We ran r²SCAN on orthorhombic BaSrTiPbO$_6$ [Pmm2] (biaxial ε$_∥$ = +0.8%, (001) plane) (remark: doubtful) and found that its direction-averaged hole mass m$_h$ (harmonic mean) is 1.241 m₀. When α-alane (AlH$_3$) ((0001)-plane biaxial strain: -2.4%, cell clamped out of plane) is calculated with PW91 (remark: doubtful), the direction-averaged hole mass m$_h$ (harmonic mean) is 1.529 m₀. We ran r²SCAN on monoclinic Sc$_4$AlGaN$_6$ [C2] and found that its direction-averaged hole mass m$_h$ (harmonic mean) is 0.477 m₀. When rhombohedral ordered PbS$_{0.2}$Se$_{0.4}$Te$_{0.4}$ [R3m] is calculated with revTPSS, the direction-averaged hole mass m$_h$ (harmonic mean) is 0.127 m₀.